DFT results

[HISS + one-dimensional multiphonon theory with HSE06 coupling] monoclinic HfO2 (space group P21/c), interstitial C, net spin 1 μB at charge -3 and 0 μB at charge -4, in a metastable form at charge -3 (remark: one charge is never the lowest (negative U); the same atoms are lower as another defect; an unsure charge correction; other routes probably dominate; the repulsion is overstated; depends on where the coupling is taken; such values missed their lab check badly, and real capture can be far faster): direct multiphonon electron capture cross-section at 300 K, charge state -3 = 2.7e-22 cm²